Computed values

With r²SCAN+U, we obtain for orthorhombic LaMoO3 [Pnma] (remark: without scattering by spins) a r2SCAN+U phonon thermal conductivity in the a direction at room temperature from Boltzmann transport theory of 5.28 W/mK, a b-axis lattice thermal conductivity κ_l at room temperature from Boltzmann transport theory at the r²SCAN+U level of 4.98 W/mK, a κ_ph ∥ c (300 K, BTE, r2SCAN with Hubbard U) of 5.35 W/mK, a largest principal value of the r2SCAN+U BTE lattice thermal conductivity tensor at room temperature of 5.35 W/mK and a directionally averaged isotopically pure lattice thermal conductivity κ_lat at room temperature from the Boltzmann transport equation with r²SCAN+U of 5.25 W/mK. With r²SCAN+U, we obtain for rhombohedral ZnTiV(PO4)3 [R3c] (remark: without scattering by spins) a r2SCAN+U phonon thermal conductivity in the a direction at room temperature from Boltzmann transport theory of 1.74 W/mK, a b-axis lattice thermal conductivity κ_l at room temperature from Boltzmann transport theory at the r²SCAN+U level of 1.81 W/mK, a κ_ph ∥ c (300 K, BTE, r2SCAN with Hubbard U) of 1.73 W/mK, a largest principal value of the r2SCAN+U BTE lattice thermal conductivity tensor at room temperature of 1.87 W/mK and a directionally averaged isotopically pure lattice thermal conductivity κ_lat at room temperature from the Boltzmann transport equation with r²SCAN+U of 1.80 W/mK. Calculations on spinel nickel germanate with r²SCAN+U+rVV10 (remark: without scattering by spins) yield a r2SCAN+U phonon thermal conductivity in the a direction at room temperature from Boltzmann transport theory of 39.80 W/mK, a b-axis lattice thermal conductivity κ_l at room temperature from Boltzmann transport theory at the r²SCAN+U level of 39.80 W/mK, a κ_ph ∥ c (300 K, BTE, r2SCAN with Hubbard U) of 39.80 W/mK, a directionally averaged isotopically pure lattice thermal conductivity κ_lat at room temperature from the Boltzmann transport equation with r²SCAN+U of 41.28 W/mK and a largest principal value of the r2SCAN+U BTE lattice thermal conductivity tensor at room temperature of 39.80 W/mK. Calculations on orthorhombic vanadium(III) oxychloride (VOCl) [Pmmn] with r²SCAN+U+rVV10 (remark: without scattering by spins) yield a r2SCAN+U phonon thermal conductivity in the a direction at room temperature from Boltzmann transport theory of 23.62 W/mK, a b-axis lattice thermal conductivity κ_l at room temperature from Boltzmann transport theory at the r²SCAN+U level of 20.62 W/mK, a κ_ph ∥ c (300 K, BTE, r2SCAN with Hubbard U) of 1.58 W/mK, a directionally averaged isotopically pure lattice thermal conductivity κ_lat at room temperature from the Boltzmann transport equation with r²SCAN+U of 15.54 W/mK and a largest eigenvalue of the κ_lat tensor (r2SCAN+U+vdW, T = 300 K) of 23.6 W/mK.